DFT results

## triclinic MgGa₂S₃Se in P1
M06 results
calculated Eg (direct): 4.178 eV

## monoclinic ClF in P2₁/c, P = 1.5 GPa
r2SCAN+D3(BJ) results
remark: without LO-TO splitting
top zone-centre optical mode: 688 cm⁻¹

## tetragonal ordered In₀.₂₅Ga₀.₂₅Al₀.₅P in P4̄m2
PBEsol results
single-crystal elastic constant C33: 118.7 GPa
single-crystal elastic constant C44: 54.83 GPa
ν_VRH: 0.275
empirically predicted hardness HV: 6.475 GPa
aggregate compressional wave velocity VP: 6.286 km s⁻¹
isotropic aggregate VS: 3.501 km s⁻¹

## rhombohedral silver fulminate (AgNCO), P = 12 GPa
r2SCAN results
remark: doubtful: two programs disagree under PBEsol
maximum distance from N to its first-shell neighbors: 1.229 Å

## orthorhombic HfSi₂GeO₈ in Cmmm
r2SCAN results
CBM effective mass: 0.49 m_0

## trigonal ordered ZrSSe₀.₅Te₀.₅ in P3m1
r2SCAN+rVV10 results
lattice parameter a: 3.776 Å
unit cell dimension c: 12.41 Å
crystallographic density Dx: 4.913 g/cc
mean nearest-neighbour distance: 2.642 Å

## hexagonal NbRu₃ in P6₃/mmc
PBEsol results
lowest optical phonon frequency at Γ (imaginary shown as negative): -47.07 cm⁻¹

## orthorhombic Si₂CGe in Pmm2, under uniaxial strain of -1.5% in the [010] direction
r2SCAN results
D(E) averaged from about 0.2 eV below to about 0.2 eV above EF: 0.055 states/eV per atom
uniaxial stress (tension positive): -3.175 GPa